Q: What does r2SCAN+rVV10 give for the reaction OH(surface) + 1/2 Br2(g) → Br(surface) + 1/2 O2(g) + 1/2 H2(g) on amorphous HfO2 after Br-for-OH substitution at 5.0 nm⁻², from an initial OH coverage of 6.7 nm⁻² (A = 1.20 nm² per surface cell) (remark: not checked against measurements; a rebuilt layer, which a real surface needn't reach; one patch of a glass that a learned potential made)?
A: The mean energy of reaction for building up this coverage from zero is 1.69 eV.

Task: estimate the rev-vdW-DF2//r2SCAN+rVV10 result for the reaction HF(g) → HF(surface, split or whole) on AlN(10-10), with one NH2 on each top Al and one H on each top N, after adsorbing 1.1 HF per nm² (A = 0.93 nm² per surface cell) (remark: not checked against measurements).
Answer: mean energy of reaction for building up this coverage from zero -1.74 eV

Task: estimate the r2SCAN+rVV10 result for the reaction H(surface) + HI(g) → I(surface) + H2(g) on H-terminated Si(111) surface, one H atop each top Si atom, after I substitution of 0.9 H nm⁻² (A = 1.15 nm² per surface cell) (remark: this method missed its lab check on metals).
Answer: mean energy of reaction for building up this coverage from zero -1.01 eV

Q: What does RPBE//r2SCAN+rVV10 give for the reaction O(g) → O(surface) on Cu(110) + 11.2 O/nm² (adsorbed on the bare surface) (A = 0.72 nm² per surface cell) (remark: r2SCAN+rVV10 missed its lab check; a rebuilt layer, which a real surface needn't reach; r2SCAN+rVV10's magnetism here may be an artefact)?
A: The mean energy of reaction for building up this coverage from zero is -4.09 eV.

Task: estimate the RPBE//r2SCAN+rVV10 result for the reaction 1/2 Cl2(g) → Cl(surface) on Ni(111) + 14.4 Cl/nm² (adsorbed on the bare surface) (A = 0.62 nm² per surface cell) (remark: r2SCAN+rVV10 missed its lab check; a rebuilt layer, which a real surface needn't reach; its electronic state is in doubt).
Answer: mean energy of reaction for building up this coverage from zero -0.85 eV and coverage-averaged reaction energy, 9.6 nm⁻² → this coverage -0.44 eV

Q: What does rev-vdW-DF2//r2SCAN+rVV10 give for the reaction 1/2 I2(g) → I(surface) on initially bare Al(111), after adsorbing 1.2 I per nm² (0.83 nm² cell) (remark: r2SCAN+rVV10 missed its lab check)?
A: The mean energy of reaction for building up this coverage from zero is -1.39 eV.

Task: estimate the rev-vdW-DF2//r2SCAN+rVV10 result for the reaction OH(surface) + 1/2 Cl2(g) → Cl(surface) + 1/2 O2(g) + 1/2 H2(g) on hydroxylated anatase TiO2(001), with 4.7 terminal OH per nm², after replacing 3.1 OH per nm² by Cl (1.28 nm² cell) (remark: not checked against measurements).
Answer: mean energy of reaction for building up this coverage from zero 1.54 eV

Task: estimate the rev-vdW-DF2//r2SCAN+rVV10 result for the reaction HCl(g) → HCl(surface, split or whole) on HCl adsorbed on clean Ge(100)-p(2×2) with tilted dimers, 0.8 molecules nm⁻² (A = 1.28 nm² per surface cell) (remark: r2SCAN+rVV10 missed its lab check on metals).
Answer: mean energy of reaction for building up this coverage from zero -1.58 eV

Task: estimate the RPBE//r2SCAN+rVV10 result for the reaction 1/2 S2(g) → S(surface) on initially bare Ir(111), after adsorbing 3.9 S per nm² (0.76 nm² cell) (remark: r2SCAN+rVV10 missed its lab check).
Answer: mean energy of reaction for building up this coverage from zero -2.48 eV and coverage-averaged reaction energy, 1.3 nm⁻² → this coverage -2.44 eV

Task: estimate the r2SCAN+rVV10 result for the reaction 2 N(surface) + 3/2 O2(g) → 3 O(surface) + N2(g) on rearranged form of bare β-Si3N4(0001), after replacing 2 N by 3 O at 1.3 places per nm² (A = 1.50 nm² per surface cell) (remark: not checked against measurements; a rebuilt layer, which a real surface needn't reach; its edge-sharing tetrahedra may be unusually reactive).
Answer: mean energy of reaction for building up this coverage from zero -10.72 eV

Task: estimate the rev-vdW-DF2//r2SCAN+rVV10 result for the reaction 1/2 S2(g) → S(surface) on Mo(110) + 1.2 S/nm² (adsorbed on the bare surface) (A = 0.84 nm² per surface cell) (remark: r2SCAN+rVV10 missed its lab check).
Answer: mean energy of reaction for building up this coverage from zero -3.75 eV

Task: estimate the RPBE//r2SCAN+rVV10 result for the reaction 1/2 Br2(g) → Br(surface) on initially bare Pt(111), after adsorbing 3.7 Br per nm² (0.80 nm² cell) (remark: r2SCAN+rVV10 missed its lab check; r2SCAN+rVV10's magnetism here may be an artefact).
Answer: mean energy of reaction for building up this coverage from zero -0.85 eV and coverage-averaged reaction energy, 1.2 nm⁻² → this coverage -0.80 eV